Simulation summary

Within r2SCAN+rVV10, koutekite (Cu5As2) is found to have a width of the hyperbolic range of photon energy of 0.00 eV, a chroma C* of 6, a lightness L* of 76, a redness a* of -3, a yellowness b* of -6 and a least plasma energy over polarisations of 4.74 eV.